DFT results

With r2SCAN+D3(BJ), we obtain for Te substituting for Br in CdI2-type MgBr2 (P-3m1) (under -0.5% of biaxial strain in the (0001) plane, 1 in 18) (remark: doubtful: it includes the strain energy of another functional's geometry) an energy of substitution of 3.52 eV.

With MACE-MPA-0 (machine-learned potential), we obtain for Al at a substitutional site (site 2 of 2) in 4H-germanium (P6<sub>3</sub>/mmc) (1 of 32 replaced) an energy of substitution of 0.17 eV.

Calculations on Sb substituting for Bi in Au2Bi (Fd-3m) (1 in 8) with DFT (PBEsol) yield an energy of substitution of 0.34 eV.

Calculations on Sn on the Sb site in rhombohedral Na<sub>3</sub>S<sub>3</sub>SbSe (R3m) (1 of 4 replaced) with r2SCAN+rVV10 (remark: doubtful: it includes the strain energy of another functional's geometry) yield an energy of substitution of 0.40 eV.

Calculations on Cd substituting for Ga in CuAu-I ordered InGaAs2 (P-4m2) (1 in 8) with PET-OMat-S (machine-learned potential) yield an energy of substitution of 0.60 eV.

With MACE-MPA-0 (machine-learned potential), we obtain for O on the N site in w-boron nitride (biaxial ε<sub>∥</sub> = -0.75% on (0001), doping level 1/18) an energy of substitution of -0.59 eV.

With PBE+D3(BJ), we obtain for C on the N site in zinc-blende gallium nitride (1 of 16 replaced) (remark: doubtful: it includes the strain energy of another functional's geometry) an energy of substitution of 3.42 eV.

Calculations on Te on the Sb site in CuAu-ordered AsGa<sub>2</sub>Sb (1 of 8 replaced) with DFT (PBE) (remark: doubtful) yield an energy of substitution of 0.06 eV.

With DFT (PBE), we obtain for N substituting for O (site 2 of 7) in ScInSiGeO7 (P1) (1 in 21) an energy of substitution of 4.75 eV.

Calculations on Nb on the W site in trigonal MoS<sub>2</sub>Se<sub>2</sub>W (P-3m1) (1 of 6 replaced) with r2SCAN+rVV10 (remark: doubtful: it includes the strain energy of another functional's geometry) yield an energy of substitution of -1.09 eV.

With r2SCAN+rVV10, we obtain for Bi on the Ge site in monoclinic GePdPtSi (P2<sub>1</sub>/m) (1 of 8 replaced) (remark: doubtful: it includes the strain energy of another functional's geometry) an energy of substitution of 1.40 eV.

With DFT (PBE), we obtain for In on the Cd site in cubic CdLi<sub>2</sub>Pb (Fm-3m) (1 of 8 replaced) an energy of substitution of -0.07 eV.

With SevenNet-l3i5 (machine-learned potential), we obtain for Ge on the C site in trigonal carbon dioxide (P3<sub>1</sub>21) (1 of 9 replaced) an energy of substitution of -2.56 eV.

Calculations on Be substituting for Al in Ga3AlSb2As2 (P-4m2) (1 in 4) with DFT (PBEsol) yield an energy of substitution of 0.48 eV.

With DFT-LDA, we obtain for C on the N site (4-fold site) in trigonal HgN<sub>2</sub>Ti (P3m1) (1 of 18 replaced) (remark: doubtful: it includes the strain energy of another functional's geometry) an energy of substitution of 4.02 eV.

With PBE+D3(BJ), we obtain for Cl on the Te site (site 2 of 6) in trigonal BiSb<sub>2</sub>Te<sub>3</sub> (P3m1) (1 of 18 replaced) an energy of substitution of -0.25 eV.

Calculations on P substituting for C (site 2 of 2) in 4H-SiC (P63mc) (under -1% of biaxial strain in the (0001) plane, 1 in 16) with PW91 (remark: doubtful: it includes the strain energy of another functional's geometry) yield an energy of substitution of 3.28 eV.

With DFT-LDA, we obtain for S substituting for N (4-fold site) in AlBN2 (Cm) (1 in 16) (remark: doubtful: it includes the strain energy of another functional's geometry) an energy of substitution of 4.84 eV.

With PET-OMat-S (machine-learned potential), we obtain for Cd on the In site in rhombohedral F<sub>4</sub>InNa (R-3m) (1 of 4 replaced) an energy of substitution of 3.77 eV.

With PET-OMat-S (machine-learned potential), we obtain for P on the Se site (next to 1 Cd and 3 Zn) in hexagonal CdSe<sub>2</sub>Zn (P6<sub>3</sub>mc) (biaxially strained by -1.5% in the ordered crystal's own (0001) plane, 1 out of 16) an energy of substitution of 1.32 eV.

With WC, we obtain for In substituting for Si (site 2 of 4) in Si6CGe5 (Pmm2) (1 in 12) (remark: doubtful: it includes the strain energy of another functional's geometry) an energy of substitution of -0.06 eV.

Calculations on Sb on the Ge site (site 5 of 7) in trigonal Ge<sub>7</sub>Si (P3m1) (1 of 28 replaced) with DFT (PBEsol) (remark: doubtful) yield an energy of substitution of 0.64 eV.

With DFT (PBEsol), we obtain for I substituting for Br (site 1 of 2) in Li2BrCl (Imma) (1 in 8) an energy of substitution of 0.84 eV.

With DFT-LDA, we obtain for S on the N site (site 1 of 3) in rhombohedral CN<sub>3</sub>Zr<sub>6</sub> (R3) (1 of 9 replaced) (remark: doubtful: it includes the strain energy of another functional's geometry) an energy of substitution of 1.23 eV.